Simulation summary

| compound | space group | functional | remark | calculated band gap [eV] |
|---|---|---|---|---|
| SrEu2SbBr3 | P4/mmm | HSE06 hybrid DFT | - | 1.18 |
| Ag3In(PO4)2 | C2/m, monoclinic | HSE06 hybrid DFT | - | 2.98 |
| Rb3K3NiBr8 | R-3m, rhombohedral | HSE06 hybrid DFT | - | 3.95 |
| C18H15NO3 | P-1, triclinic | HSE06 hybrid DFT | - | 3.36 |
| AgCuSO4 | I-4, tetragonal | HSE06 hybrid DFT | - | 2.13 |
| CsTl2LaI6 | R3, rhombohedral | r2SCAN+rVV10 | - | 3.01 |
| SrCu6Zn6 | Immm, orthorhombic | r2SCAN meta-GGA | - | 0.00 |
| Sm2Be2GeO7 | P-421m | HSE06 hybrid DFT | 4f levels left out | 6.31 |
| LaY4P5 | Immm, orthorhombic | HSE06 hybrid DFT | - | 0.00 |
| Nb2NiIr | P4/mmm | r2SCAN meta-GGA | - | 0.00 |
| Rb4HgP2S8 | P-1 | HSE06 hybrid DFT | - | 3.19 |
| ScGeTaO6 | P42nm, tetragonal | HSE06 hybrid DFT | - | 4.06 |